Comparing methods with experiment: density

NdSF (P4/nmm). Calculations give 5.92 g/cm³ with PBE, 6 g/cm³ with r2SCAN and 6.302 g/cm³ with PBEsol. In the lab it is 6.1 g/cm³ (tetragonal PbFCl type, 298 K, directly measured, not X-ray).

C15 LaMg2. Calculations give 3.8 g/cm³ with PBEsol, 3.67 g/cm³ with r2SCAN and 3.67 g/cm³ with PBE. Measurements give 3.677 g/cm³.

PbO2 (P42/mnm). Calculations give 8.46 g/cm³ with PBEsol. Experiment gives 9.3 g/cm³ (specific gravity), 9.375 g/cm³ (β, single crystal), 9640 kg/m³, or 9.64 g/cm³ (298 K) and 9.643 g/cm³ (293 K).

zinc-blende GaAs (F-43m). Calculations give 5.34 g/cm³ with r2SCAN+rVV10, 5.31 g/cm³ with r2SCANh, 5.24 g/cm³ with HSE06, 5.059 g/cm³ with PBE and 5.28 g/cm³ with r2SCAN. Measurements give 5.31 g/cm³ (cubic, 298 K) and 5.32 g/cm³ (semi-insulating).